Within HSE06 on r2SCAN geometries, an O atom (bonded to 2 In, 1 Ga and 1 Zn; to 2 In and 1 Zn without the defect; 3.31 Å from the defect) at interstitial H (charge -1; as a hydroxyl; nearest metals Zn at 2.4 Å, Zn at 2.4 Å, In at 2.5 Å, Ga at 2.6 Å and In at 2.6 Å) in InGaZnO4 quenched into the amorphous state at 270 K ps⁻¹ (remark: such values missed their lab check; a learned potential made the glass; metals trap two of the electrons, and in HSE06 such forms are almost never as stable as charge +1) is found to have a quadrupole coupling C_Q of ¹⁷O of -1.17 MHz.